Computed values

compound; system; method; result
the transition state of the gas-phase oxidative addition Pt(PF3)3 + CH3CH2I → Pt(C2H5)I(PF3)3; singlet path; ωB97X-D3(BJ); "bond-breaking C···I distance 2.64 Å; Mayer bond order of the scissile carbon–iodine bond 0.59; incipient Pt–C bond distance 2.74 Å; MBO(Pt···C) for the bond being formed 0.28; incipient Pt–I bond distance 2.71 Å; MBO(Pt···I) for the bond being formed 0.45"
activated complex through which CH3CH2I oxidatively adds to Pt(CH2CHCH2)2 in the gas phase to yield Pt(CH2CHCH2)2(C2H5)I; on the singlet surface; ωB97X-D3(BJ); "bond-breaking C···I distance 2.42 Å; Mayer bond order of the scissile carbon–iodine bond 0.68; incipient Pt–C bond distance 2.35 Å; MBO(Pt···C) for the bond being formed 0.36; incipient Pt–I bond distance 2.61 Å; MBO(Pt···I) for the bond being formed 0.51"
gas-phase reaction Rh(hfac)(CO)2 + CH3CH2I → Rh(C2H5)(hfac)I(CO)2; hfac: hexafluoroacetylacetonate; ωB97X-D3(BJ); "interatomic distance of the former C–I bond in the product 3.33 Å; Mayer's bond order for the ruptured carbon-iodine bond in the reaction product 0.00; Rh-C distance in the product (new bond) 2.09 Å; Mayer bond order of the product's new rhodium–carbon bond 0.96; Rh-I distance in the product (new bond) 2.60 Å; Mayer bond order of the product's new rhodium–iodine bond 0.96"